Calculated properties

Crystal & Symmetry & Case & Method & Remark & Result & measured \\
\hline
Rb2KNbO8 & I-42m & - & GGA-PBEsol & - & ρ 3.744 g/cm3; avg. NN distance r$_{NN}$ 1.849 angstrom; length of lattice vector a 7.011 angstrom; cell parameter along the c axis 7.777 angstrom; average of the 8 shortest interatomic distances from the Nb site 2.030 angstrom & - \\
SnO (tin oxide) & Pmn2$_{1}$, no. 31 & - & r²SCAN+rVV10 & - & ρ 5.921 g/cm3; avg. NN distance r$_{NN}$ 2.124 angstrom; length of lattice vector a 3.312 angstrom; unit cell dimension b 5.770 angstrom; cell parameter along the c axis 3.954 angstrom; minimum distance from Sn to any other atom 2.124 angstrom & SnO (P4/nmm): density = 6.3 g/cm³ \\
SnSb$_{7}$ (tin antimonide) & R-3, no. 148 & - & GGA-PBE & - & ρ 6.598 g/cm3; avg. NN distance r$_{NN}$ 2.997 angstrom; length of lattice vector a 10.61 angstrom; cell parameter along the c axis 7.527 angstrom; average of the 4 shortest interatomic distances from the Sb site 3.074 angstrom & - \\
intermetallic MnFe$_{3}$ & Pm-3m, no. 221 & +0.5% biaxial strain parallel to (001) & GGA-PBEsol & doubtful & ρ 9.232 g/cm3; avg. NN distance r$_{NN}$ 2.414 angstrom; shortest Mn–X distance (X in the first shell) 2.414 angstrom; distance from Mn to its farthest first-shell neighbor 2.427 angstrom; perpendicular strain ε$_{⊥}$ along the (001) normal -0.590 % & - \\
YAl$_{2}$N$_{3}$ (yttrium aluminum nitride) & P-3m1, no. 164 & - & GGA-PBE & - & ρ 4.859 g/cm3; avg. NN distance r$_{NN}$ 2.155 angstrom; length of lattice vector a 3.107 angstrom; cell parameter along the c axis 7.556 angstrom; average of the 6 shortest interatomic distances from the Al site 2.127 angstrom & - \\
YGa$_{2}$AlN$_{4}$ (yttrium gallium aluminum nitride) & I-4m2, no. 119 & - & GGA-PBE & - & ρ 5.838 g/cm3; avg. NN distance r$_{NN}$ 2.040 angstrom; length of lattice vector a 4.589 angstrom; cell parameter along the c axis 8.412 angstrom; average of the 6 shortest interatomic distances from the Ga site 2.221 angstrom & - \\
Pb$_{5}$HgS$_{6}$ (lead mercury sulfide) & P-6m2, no. 187 & - & GGA-PBEsol & - & ρ 6.540 g/cm3; avg. NN distance r$_{NN}$ 2.771 angstrom; length of lattice vector a 4.920 angstrom; cell parameter along the c axis 17.31 angstrom; average of the 4 shortest interatomic distances from the Pb site 2.846 angstrom & - \\
Ga$_{2}$NAs & P3m1, no. 156 & - & GGA-PBEsol & - & ρ 5.719 g/cm3; avg. NN distance r$_{NN}$ 2.114 angstrom; length of lattice vector a 3.585 angstrom; cell parameter along the c axis 11.91 angstrom; average of the 4 shortest interatomic distances from the As site 2.360 angstrom & - \\